Calculated properties

| Formula | Case | Functional | Remark | Binding energy E_b of the aluminum 2p3/2 level with respect to the vacuum level of the surface without adsorbates (calibrated to one measured line) [eV] |
|---|---|---|---|---|
| TMS-functionalized α-cristobalite SiO2(101) with 2.4 O-TMS and 2.4 OH per nm² | Al atom (bonded to C and 2 Cl, and to O of the surface) of intact adsorbed AlMeCl2, adsorbate coverage of 0.61 per nm² | HSE06 ΔSCF on r2SCAN+rVV10 geometries | its lab check passed, but had no case like this; one of several forms of this termination; its calibration, in a metal, may not carry over | 79.36 |